We ran DFT-r2SCAN on ZnO (wurtzite), Mg content 16.7% of cation sites (Zn₄₀Mg₈O₄₈ SQS (one configuration), (0001) film strained biaxially by +1%, homogeneous +P to -P or reverse switching through the layered hexagonal structure) (remark: the same calculation in r2SCAN+rVV10 missed its lab check; real films switch at far lower fields) and found that its forward intrinsic coercive field (maximum-slope estimate from the switching path) is 20.9 MV/cm and its E_c,int from the path's maximum slope, backward direction is 21.0 MV/cm.
We ran r2SCAN+rVV10 + harmonic transition-state theory on rescaled rev-vdW-DF2 geometries and vibrations on inward hopping of H at the Si termination of CoSi₂(111) (the most weakly bound atom of an adsorbed layer of 10.1 H atoms/nm² (5 per cell), with the others left on the surface, from its most stable site on the surface to that up to 2.58 Å deep, no tunneling) (remark: not checked against measurements; the thin clean slab is slightly more stable with its upper planes slid; rough, as the saddle is mainly a motion of other atoms; the saddle leads to a state with another adatom moved) and found that its base-10 logarithm of the rate constant in s⁻¹ at 200 °C is -7.0, its base-10 logarithm of the rate constant in s⁻¹ at 300 °C is -3.5 and its base-10 logarithm of the rate constant in s⁻¹ at 400 °C is -1.0.
We ran HSE06 on r2SCAN+rVV10 geometries on Al₀.₆₇Sc₀.₃₃N (wurtzite), Ga content 8.33% of cation sites ((0001) thin film, -3% epitaxial strain, one Al₂₈Sc₁₆Ga₄N₄₈ SQS supercell, lowest unconstrained path found for ferroelectric switching of 48 f.u.) (remark: not checked against measurements) and found that its ΔE_sw (switching barrier) is 64.0 meV per formula unit.
We ran optB88-vdW//rev-vdW-DF2 on MoO₂Cl₂* dissociation into MoO₂Cl* and Cl* on the Si-terminated (112) surface of tetragonal MoSi₂ with 12.1 preadsorbed O atoms per nm² (A = 1.24 nm²) (remark: the same calculation in rev-vdW-DF2 missed its lab check on clean surfaces' barriers; the layer has a lower arrangement that the search missed; the saddle has no imaginary mode on a rigid slab; the surface itself rearranges; the layer rearranges into a higher form than its reference, and a lower one may exist; may include a further rebuilding of the surface; DFT didn't follow the whole path; it binds differently on the clean surface) and found that its coverage-induced shift of the transition-state energy from its clean-surface value, both relative to the gas phase is 3.98 eV.
We ran PBE0-D4//rev-vdW-DF2 on gaseous Al2(C4H7O3)2(Me)4 in the saturated vapor over solid Al2(C4H7O3)2(Me)4 (C4H7O3 has SMILES COC(=O)C(C)[O-]) (molecular crystal, P21/c symmetry, primitive-cell Z = 2, hypothetical structure with the Ga analogue as template) (remark: the same calculation in rev-vdW-DF2 missed its lab check on differences between like compounds; melting and decomposition are ignored; this method overstates metal-organics' vapor pressures, on average over tenfold) and found that its amount fraction at the temperature at which the equilibrium vapour pressure is 1 Torr is 1.
When an O atom (bonded to 2 In, 1 Ga and 1 Zn; 3.30 Å from the defect) at an O vacancy (charge 0; the missing O was bonded to 2 In, 1 Ga and 1 Zn; nearest metals In at 1.9 Å, In at 2.2 Å, Ga at 2.4 Å, Zn at 3.0 Å and Zn at 3.4 Å) in amorphous oxide with a metal composition of In:Ga:Zn = 2:1:3 is calculated with LAK on r2SCAN geometries (remark: such values missed their lab check; a learned potential made the glass; includes a lasting rearrangement of the glass), the oxygen-17 quadrupolar coupling C_Q is 0.97 MHz.
We ran HSE06-D3//r2SCAN+rVV10 on CH₄ adsorbed on the clean m-ZrO₂(-111) surface (coverage 0.75 × 10¹⁴ cm⁻², molecular state) and found that its ΔE_ads (negative means binding) is -0.31 eV.
We ran harmonic transition-state theory on RPBE//rev-vdW-DF2 on SiC_ad → C_ad + Si_ad on Al/Ni-terminated NiAl(110) and found that its lg(k_fwd/s⁻¹) at 200 °C is 4.2, its lg(k_fwd/s⁻¹) at 300 °C is 5.6, its lg(k_fwd/s⁻¹) at 400 °C is 6.6 and its log10 of the reverse rate constant in s⁻¹ at 300 °C, per site at unit coverages is 6.1.
We ran DFT (LDA) on perovskite SrTiO₃ with 1 Ti replaced by Si in a supercell of 8 formula units (R-3, fully optimized at zero pressure, pseudocubic axes ordered a ≤ b ≤ c, single-domain fixed-cell response at 0 K) (remark: the same calculation in r2SCAN+rVV10 missed its lab check; functionals disagree over twofold along one direction; omits the quantum motion that keeps real SrTiO3 non-polar) and found that its average static dielectric constant is 201, its static dielectric tensor component ε_aa is 201, its static dielectric tensor component ε_bb is 201 and its static dielectric constant along c is 201.
We ran DFT-r2SCAN on an H atom (neighbours In at 1.95 Å (which has 4 O), In at 2.03 Å (6 O); nearest O at 2.60 and 2.66 Å) at an O vacancy holding one H (charge 0; as H on metal; the missing O was bonded to 3 In and 1 Zn; nearest metals In at 1.8 Å, Zn at 2.1 Å, In at 2.2 Å, In at 2.4 Å and Ga at 3.3 Å) in amorphous oxide with a metal composition of In:Ga:Zn = 2:1:1 (remark: not checked against measurements; a learned potential made the glass; it may ionize in a larger cell; this form is never the stable one in HSE06) and found that its A_iso(¹H) is 238 MHz, its ¹H HFCC (smallest-magnitude principal component) is 237 MHz, its intermediate-magnitude principal value of the ¹H hyperfine tensor is 238 MHz and its largest-magnitude principal value of the ¹H hyperfine tensor is 241 MHz.
We ran r2SCAN+rVV10 on HfO₂ (Pca2₁) (coherent (nucleation-free) switching through Pbcm, oxygen shifting across the cation planes, (101) film, 0% biaxial strain) (remark: this method missed its lab check; real films switch at far lower fields) and found that its forward intrinsic coercive field (maximum-slope estimate from the switching path) is 17.8 MV/cm and its E_c,int from the path's maximum slope, backward direction is 17.9 MV/cm.
When an O atom (bonded to 2 Ga and 1 Zn; to 2 Ga and 2 Zn without the defect; 2.37 Å from the defect) at an O vacancy (charge +2; the missing O was bonded to 2 Ga and 1 Zn; nearest metals Ga at 2.1 Å, Ga at 2.7 Å, Zn at 2.7 Å, Ga at 3.4 Å and Zn at 3.9 Å) in amorphous InGaZnO4 (cooled at 270 K/ps) is calculated with DFT-r2SCAN (remark: such values missed their lab check; a learned potential made the glass; the sign means little, as η is near 1), the oxygen-17 quadrupolar coupling C_Q is -5.00 MHz and the η_Q is 1.
When an In atom (neighbours O at 2.13, 2.14, 2.17, 2.19, 2.29 and 2.37 Å; nearest metal In at 3.32 Å; 3.05 Å from the defect) at interstitial H (charge +1; as a hydroxyl; nearest metals Zn at 2.5 Å, In at 2.7 Å, Zn at 2.7 Å, In at 2.8 Å and Zn at 2.8 Å) in amorphous oxide with a metal composition of In:Ga:Zn = 3:1:1 is calculated with HSE06 ΔSCF on r2SCAN geometries (remark: not checked against measurements; a learned potential made the glass; without the cell's charged background, about 0.2 eV higher per unit of positive charge), the In 3d core-level shift (CLS) from the mean In binding energy in the pristine film is 0.09 eV.
When an O vacancy with added N near the interface of amorphous Al2O3 on amorphous SiO2 (0.6 Å into the amorphous Al2O3 from interface 1) is calculated with DFT-HSE06 (remark: one site in one model; this method missed its lab check), the isotropic N-14 hyperfine coupling constant of the atom with the largest spin density, charge state 0 is 22.0 MHz.
When Re substituting for Si (ReSi) in beta-Si₃N₄ (P6₃/m) (net magnetization 2 μB (q = +1), 1 μB (q = 0)) is calculated with DFT-r2SCAN (remark: such barriers missed their lab check, and real ones can be far lower), the classical hole capture barrier at charge 0 from the configuration coordinate diagram is 0.53 eV and the hole capture barrier from Marcus theory (initial charge state 0) is 0.51 eV.
We ran HSE06 on r2SCAN+rVV10 geometries on a free-standing (-101) film of 4 cation layers cut from monoclinic (P21/c) Hf0.5Zr0.5O2 (Hf and Zr in alternate planes, bare) (remark: not checked against measurements; the film left that phase as it relaxed, and what it became depends on the search; the k-mesh can miss a band edge) and found that its ionisation energy I (mean of top and bottom faces) is 7.33 eV, its electron affinity averaged over both surfaces is 1.81 eV and its calculated E_gap (counting any surface states) is 5.53 eV.